r2SCAN+rVV10 gives Rb3Dy2ErS6 (rubidium dysprosium erbium sulfide) (space group C2/m, monoclinic) a conduction-band effective mass along a of 0.48 m₀, an effective mass of electrons along the crystallographic b axis of 0.48 m₀ and a m_e* (⊥ ab) of 0.66 m₀.

r2SCAN+U predicts that Li5Mn3Cr2O10 (lithium manganese chromium oxide) (space group P-1, triclinic) has an effective mass of electrons at an angle of 3° to [110] of 2.3 m₀, an effective mass of electrons at an angle of 4° to [101] of 9.9 m₀ and an effective mass of electrons at an angle of 23° to [1−1−1] of 48 m₀.

r2SCAN+rVV10 gives BaAs2Te2Se6 (space group P-1, triclinic) an effective mass of electrons at an angle of 8° to [01−1] of 0.31 m₀, an effective mass of electrons at an angle of 21° to [011] of 1.1 m₀ and a CB effective mass m_e* at 10° from the a* direction of 4.1 m₀.

r2SCAN+U predicts that MnInMoF6 (manganese indium molybdenum fluoride) (space group P-31c, trigonal) has an ab-plane effective electron mass of 0.91 m₀ and an electron effective mass m_e* along the c direction of 0.97 m₀.

DFT-r2SCAN predicts that Na2CaThF8 (sodium calcium thorium fluoride) (space group I-4m2, tetragonal) has an ab-plane effective electron mass of 9.8 m₀ and an electron effective mass m_e* along the c direction of 34 m₀.

r2SCAN+U gives Ac2FeNpO8 (actinium iron neptunium oxide) (space group P-1, triclinic) a conduction-band effective mass along a of 9.7 m₀.

r2SCAN+U predicts that Mn(PO4)F (space group P-1, triclinic) has an effective mass of electrons at an angle of 2° to [111] of 0.64 m₀, an effective mass of electrons at an angle of 15° to [10−1] of 13 m₀ and an effective mass of electrons at an angle of 19° to [1−10] of 27 m₀.

r2SCAN+U+rVV10 gives CdI2-type CoBr2 an ab-plane effective electron mass of 8.8 m₀.

DFT-r2SCAN gives RbBa2IO6 (space group R-3, rhombohedral) an ab-plane effective electron mass of 0.61 m₀ and an electron effective mass m_e* along the c direction of 0.65 m₀.

r2SCAN+rVV10 gives BaLaAgSeS2 (space group Cmcm, orthorhombic) a conduction-band effective mass along a of 0.54 m₀, an electron effective mass m_e* along the c direction of 1.2 m₀ and an effective mass of electrons along the crystallographic b axis of 1.5 m₀.

r2SCAN+rVV10 predicts that C10H6Cl6HgN2 (space group P-4b2) has an ab-plane effective electron mass of 2.1 m₀ and an electron effective mass m_e* along the c direction of 2.5 m₀.

DFT-r2SCAN predicts that VIrP (space group Pnma) has a conduction-band effective mass along a of 1.3 m₀, an effective mass of electrons along the crystallographic b axis of 1.4 m₀ and an electron effective mass m_e* along the c direction of 1.5 m₀.

r2SCAN+U predicts that FePd3O6 (space group Cmmm) has a conduction-band effective mass along a of 0.74 m₀, an effective mass of electrons along the crystallographic b axis of 0.75 m₀ and an electron effective mass m_e* along the c direction of 1.6 m₀.

r2SCAN+rVV10 gives Na5AuSb2 (space group R-3m) an ab-plane effective electron mass of 0.47 m₀ and an electron effective mass m_e* along the c direction of 0.59 m₀.

r2SCAN+rVV10 gives SrCaS2 (strontium calcium sulfide) (space group P4/mmm, tetragonal) an ab-plane effective electron mass of 0.42 m₀ and an electron effective mass m_e* along the c direction of 0.43 m₀.

DFT-r2SCAN predicts that Sb5(PO4)6 (space group P1, triclinic) has an electron effective mass at 4° from the normal to the ab plane of 11 m₀, an effective mass of electrons at an angle of 8° to [110] of 21 m₀ and an effective mass of electrons at an angle of 6° to [1−10] of 30 m₀.

r2SCAN+U gives Sr2LaWO6 (strontium lanthanum tungsten oxide) (space group P-1, triclinic) a conduction-band effective mass 17° off the ac-plane normal of 0.68 m₀ and an electron effective mass at 17° from the a axis of 0.98 m₀.

DFT-r2SCAN gives Cs2Zn4V4O15 (cesium zinc vanadium oxide) (space group C2/c, monoclinic) an effective mass of electrons along the crystallographic b axis of 7.7 m₀.

r2SCAN+rVV10 gives C13H16O2 (space group P-1) a CB effective mass m_e* at 23° from the a* direction of 9.6 m₀, an effective mass of electrons at an angle of 19° to [110] of 20 m₀ and an effective mass of electrons at an angle of 6° to [01−1] of 27 m₀.

DFT-r2SCAN predicts that SrB2O4 (space group P2_1/c, monoclinic) has an effective mass of electrons at an angle of 4° to [101] of 0.65 m₀, an effective mass of electrons along the crystallographic b axis of 1.0 m₀ and an effective mass of electrons at an angle of 9° to [10−1] of 1.1 m₀.

DFT-r2SCAN predicts that CaBeSbH (space group P3m1, trigonal) has an ab-plane effective electron mass of 0.45 m₀ and an electron effective mass m_e* along the c direction of 0.66 m₀.

r2SCAN+U gives MnPO4·H2O (space group C2/c) an effective mass of electrons along the crystallographic b axis of 12 m₀ and an electron mass 3° off the c-axis of 15 m₀.

DFT-r2SCAN gives Na3PdIn2O6 (space group C2/m) an electron effective mass at 3° from the a axis of 3.1 m₀, an electron effective mass at 3° from the normal to the ab plane of 5.6 m₀ and an effective mass of electrons along the crystallographic b axis of 6.7 m₀.

r2SCAN+rVV10 predicts that SrPd2F6 (strontium palladium fluoride) (space group C2/m, monoclinic) has an effective mass of electrons along the crystallographic b axis of 0.31 m₀, an electron effective mass at 2° from the normal to the ab plane of 3.4 m₀ and an electron effective mass at 2° from the a axis of 5.8 m₀.